| formula | symmetry | method | E_form [eV/atom] |
|---|---|---|---|
| In2 Ti3 | No. 166 | r²SCAN | -0.20 |
| Ba1 Mg1 O2 | No. 152 | r²SCAN | -2.81 |
| Mn1 Rh4 | No. 87 | r²SCAN | -0.17 |
| Nb2AuAl3 | P4/mmm | r²SCAN | -0.33 |
| Mo3 Rb1 S3 | No. 176 | r²SCAN+rVV10 | -0.95 |
| Ga2 Mg1 Y2 | No. 127 | GGA-PBEsol | -0.60 |
| Ba2 Pd2 Sn1 | No. 71 | r²SCAN+rVV10 | -0.71 |
| Re1 Si1 Ti1 | No. 189 | r²SCAN | -0.79 |